r2SCAN+rVV10 predicts that cubic Ir4AlGa3 [Im-3m] has an energy of mixing from IrGa and IrAl in the Pm-3m structure of 10.19 meV/atom.